{"compound": "non-crystalline In-Zn oxide of metal composition In:Zn = 1:3", "system": "O atom (of those within 4 Å) whose 1s level changes most at an O vacancy (charge +2)", "method": "LAK with a full core hole on r2SCAN geometries", "remark": "such values missed their lab check; a learned potential made the glass; some sites include a lasting rearrangement of the glass", "1σ scatter of the O K-edge XAS center-of-gravity shift over 34 sites [eV]": 0.28, "first-moment (centroid) shift ΔE of the O K-edge absorption versus the same atom in the defect-free host, mean for the 8 sites coordinated to 2 In and 2 Zn [eV]": -0.03, "first-moment (centroid) shift ΔE of the O K-edge absorption versus the same atom in the defect-free host, mean for the 14 sites coordinated to 1 In and 3 Zn [eV]": -0.02, "site-matched ΔEc of the O K edge relative to the pristine host, averaged over 8 sites bonded to 4 Zn [eV]": -0.10}